low-density non-crystalline InGaZnO₄ (mass density 4.75 g/cm³), O atom (bonded to 3 In; 3.89 Å from the defect) at interstitial H (charge -1; as a hydroxyl; nearest metals Ga at 2.4 Å, In at 2.5 Å, Zn at 2.7 Å, In at 2.9 Å and In at 3.0 Å); DFT (r2SCAN) (remark: not checked against measurements; a learned potential made the glass; metals trap two of the electrons, and in HSE06 such forms are almost never as stable as charge +1; without the cell's charged background, about 0.2 eV higher per unit of positive charge; with the core hole its sign may differ); initial-state O 1s binding-energy shift (relative to its element's mean in the defect-free film): -0.54 eV; initial-state O 1s binding-energy shift (relative to the same atom without the defect): 0.04 eV